Compound  Case  Functional  Remark  Result
Si3Ge (P-4m2) with Mn on 2.08% of the Si sites (7.5×10²⁰ cm⁻³)  ordered alloy, periodic array of neutral dopants, site beside 2 Si and 2 Ge, at the undoped r2SCAN lattice, site symmetry mm2, no spin-orbit coupling  TASK on r2SCAN geometries  not checked against measurements; another form is close in energy, and other methods may prefer it; its carriers are neither clearly free nor bound; the valence band edge is ill-defined  shift on doping of the lowest level into which the valence band edge splits (majority spin) -0.675 eV; spectral weight of the lowest level into which the valence band edge splits (majority spin) 14 %; shift on doping of the second-lowest level into which the valence band edge splits (majority spin) -0.527 eV; spectral weight of the second-lowest level into which the valence band edge splits (majority spin) 19 %; shift on doping of the third-lowest level into which the valence band edge splits (majority spin) 0.414 eV; spectral weight of the third-lowest level into which the valence band edge splits (majority spin) 34 %
Zn$_{2}$SnO$_{4}$ (P$_{4122}$) with 25% of the Sn sites occupied by Sb (3.1×10²¹ cm⁻³)  neutral dopants arranged periodically, fixed undoped r2SCAN cell, without spin-orbit interaction  HSE06 on r2SCAN geometries  not checked against measurements  shift on doping of the lowest level into which the valence band edge splits -0.275 eV; spectral weight of the lowest level into which the valence band edge splits 22 %; shift on doping of the second-lowest level into which the valence band edge splits -0.060 eV; spectral weight of the second-lowest level into which the valence band edge splits 52 %; shift on doping of the third-lowest level into which the valence band edge splits 0.023 eV; spectral weight of the third-lowest level into which the valence band edge splits 24 %